Simulation summary

DLPNO-CCSD(T)/CBS//B3LYP-D4 plus ωB97M-V/SMD solvation with no outer waters and a literature proton hydration energy run on the aqueous equilibrium [Sn(C3H2O4)(H2O)2] ⇌ [Sn(C3H2O4)(OH)]⁻ + H2O + H⁺, ligand, in any protonation state: malonate (remark: the same calculation in ωB97M-V/SMD missed its lab check; the method's mean absolute error on like measurements is 4.4 log units) finished: −log K_a at 25 °C = 2.6
ωB97M-V/SMD//B3LYP-D4 with no outer waters and a literature proton hydration energy run on dissociation of aqueous [TeF(OH)3(H2O)] into [TeOF(OH)2]⁻, H⁺ and H2O (remark: this method missed its lab check; the method's mean absolute error on like measurements is 4.1 log units) finished: −log K_a at 25 °C = 4.9, standard-state reaction Gibbs free energy (25 °C) = 28.2 kJ mol⁻¹
ωB97M-V/C-PCM//B3LYP-D4 with no outer waters and a literature proton hydration energy run on dissociation of aqueous [Sn(H3SiO4)(OH)3(H2O)2] into H⁺ and [Sn(H3SiO4)(OH)4(H2O)]⁻, ligand, in any protonation state: silicate (remark: the same calculation in ωB97M-V/SMD missed its lab check) finished: −log K_a at 25 °C = 2.4
ωB97M-V/SMD//B3LYP-D4 with no outer waters and a literature proton hydration energy run on the aqueous equilibrium [Ce(C2O4)(H2O)6]²⁺ ⇌ [Ce(C2O4)(OH)(H2O)5]⁺ + H⁺, ligand, in any protonation state: oxalate (remark: this method missed its lab check; the method's mean absolute error on like measurements is 4.1 log units) finished: −log K_a at 25 °C = -4.0, standard-state reaction Gibbs free energy (25 °C) = -23.0 kJ mol⁻¹
ωB97M-V/SMD//B3LYP-D4 with no outer waters and a literature proton hydration energy run on aqueous-phase conversion of [Y(SO4)(H2O)7]⁺ to [Y(SO4)(OH)(H2O)6] with release of H⁺, ligand, in any protonation state: sulfate (remark: this method missed its lab check; the method's mean absolute error on like measurements is 4.1 log units) finished: −log K_a at 25 °C = 8.3, standard-state reaction Gibbs free energy (25 °C) = 47.2 kJ mol⁻¹
ωB97M-V/SMD//B3LYP-D4 with 12 explicit outer waters run on dissociation of aqueous [Fe(C2O4)(H2O)4] into H⁺ and [Fe(C2O4)(OH)(H2O)3]⁻, ligand, in any protonation state: oxalate (remark: this method missed its lab check; the method's mean absolute error on like measurements is 1.6 log units) finished: −log K_a at 25 °C = 7.5, standard-state reaction Gibbs free energy (25 °C) = 42.9 kJ mol⁻¹
PBE0-D3(BJ)/SMD//B3LYP-D4 with 12 explicit outer waters run on dissociation of aqueous [As(C4H4O6)(OH)] into H⁺ and [As(C4H3O6)(OH)]⁻, ligand, in any protonation state: L-tartrate (remark: the same calculation in ωB97M-V/SMD missed its lab check; the method's mean absolute error on like measurements is 2.2 log units) finished: −log K_a at 25 °C = 3.5
ωB97M-V/C-PCM//B3LYP-D4 with no outer waters and a literature proton hydration energy run on aqueous-phase conversion of [Cr(C3H2O4)(H2O)4]⁺ to [Cr(C3H2O4)(OH)(H2O)3] with release of H⁺, ligand, in any protonation state: malonate (remark: the same calculation in ωB97M-V/SMD missed its lab check) finished: −log K_a at 25 °C = -2.1
PBE0-D3(BJ)/SMD//B3LYP-D4 with 12 explicit outer waters run on dissociation of aqueous [Ti(C2H4NO2)2(OH)2] into H⁺ and [TiO(C2H4NO2)2(OH)]⁻, ligand, in any protonation state: glycinate (remark: the same calculation in ωB97M-V/SMD missed its lab check; the method's mean absolute error on like measurements is 2.2 log units) finished: −log K_a at 25 °C = 3.8
ωB97M-V/C-PCM//B3LYP-D4 with no outer waters and a literature proton hydration energy run on reaction [Pb(C2H4NO2)(H2O)3]⁺ ⇌ [Pb(C2H4NO2)(OH)(H2O)] + H2O + H⁺ in aqueous solution, ligand, in any protonation state: glycinate (remark: the same calculation in ωB97M-V/SMD missed its lab check) finished: −log K_a at 25 °C = 4.7
ωB97M-V/C-PCM//B3LYP-D4 with no outer waters and a literature proton hydration energy run on Pb(C6H6O7)(H2O)5(aq) = Pb(C6H5O7)(H2O)2⁻ + 3 H2O + H⁺, ligand, in any protonation state: citrate (remark: the same calculation in ωB97M-V/SMD missed its lab check) finished: −log K_a at 25 °C = 1.0
r²SCAN-D4/SMD//B3LYP-D4 with no outer waters and a literature proton hydration energy run on reaction [Cd(C2H4NO2)(H2O)4]⁺ + H2O = [Cd(C2H4NO2)(OH)(H2O)4] + H⁺ in water, ligand, in any protonation state: glycinate (remark: the same calculation in ωB97M-V/SMD missed its lab check; the method's mean absolute error on like measurements is 4.0 log units) finished: −log K_a at 25 °C = 14.8
PBE0-D3(BJ)/SMD//B3LYP-D4 with 12 explicit outer waters run on aqueous reaction [As(C2O4)(OH)4]⁻ → [AsO2(C2O4)(OH)]²⁻ + H2O + H⁺, ligand, in any protonation state: oxalate (remark: the same calculation in ωB97M-V/SMD missed its lab check; the method's mean absolute error on like measurements is 2.2 log units) finished: −log K_a at 25 °C = 3.6
r²SCAN-D4/SMD//B3LYP-D4 with 12 explicit outer waters run on reaction [Zr(C2O4)(H2O)6]²⁺ ⇌ [Zr(C2O4)(OH)(H2O)4]⁺ + H2O + H⁺ in aqueous solution, ligand, in any protonation state: oxalate (remark: the same calculation in ωB97M-V/SMD missed its lab check; the method's mean absolute error on like measurements is 2.6 log units) finished: −log K_a at 25 °C = -2.8
r²SCAN-D4/SMD//B3LYP-D4 with no outer waters and a literature proton hydration energy run on loss of H⁺ from [Ru(C3H2O4)2(H2O)2]⁻ to give [Ru(C3H2O4)2(OH)(H2O)]²⁻ in aqueous solution, ligand, in any protonation state: malonate (remark: the same calculation in ωB97M-V/SMD missed its lab check; the method's mean absolute error on like measurements is 4.0 log units) finished: −log K_a at 25 °C = 5.4
ωB97M-V/SMD//B3LYP-D4 with 12 explicit outer waters run on reaction [Fe(C3H3O4)(H2O)5]⁺ ⇌ [Fe(C3H2O4)(H2O)4] + H2O + H⁺ in aqueous solution, ligand, in any protonation state: malonate (remark: this method missed its lab check; the method's mean absolute error on like measurements is 1.6 log units) finished: −log K_a at 25 °C = 1.5, standard-state reaction Gibbs free energy (25 °C) = 8.7 kJ mol⁻¹